Calculated properties

## MgCdO2 (space group Cm)
r2SCAN+SOC results
r2SCAN gap with SOC: 1.46 eV

## Ca2Ge3O8 (space group C2/m, No. 12)
r2SCAN+SOC results
r2SCAN gap with SOC: 3.89 eV